Computed values

Q: What does HSE06 hybrid DFT give for LaCoInGaBi (space group P-1, triclinic) (atomic ordering with P-1 symmetry) (remark: doubtful: it includes the strain energy of another functional's geometry)?
A: The formation energy from the elements is -0.27 eV atom⁻¹.

Task: estimate the DFT (PBEsol) result for UIrAl (space group P-62m).
Answer: formation energy from the elements -0.53 eV atom⁻¹

Task: estimate the DFT-LDA result for Y₆Ga₂CN (space group P4/mmm, tetragonal) (remark: doubtful: it includes the strain energy of another functional's geometry).
Answer: formation energy from the elements -0.84 eV atom⁻¹

Task: estimate the DFT (PBEsol) result for Ti3Co2Si3 (space group Cmcm).
Answer: formation energy from the elements -0.84 eV atom⁻¹